Calculated properties

## amorphous SiO2/HfO2 with an oxide layer of 50% Ba and 50% Cs
r²SCAN results
remark: a learned potential made the glass
threshold shift: -1.86 V
added thickness: 3.54 Å
energy per cation from its crystalline oxide: -1.50 eV

## a-SiO2/(Al,Li)Ox/a-HfO2 (Al:Li = 75:25 in the interlayer)
r²SCAN results
remark: a learned potential made the glass
threshold shift: -0.305 V
added thickness: 1.71 Å
energy per cation from its crystalline oxide: 0.086 eV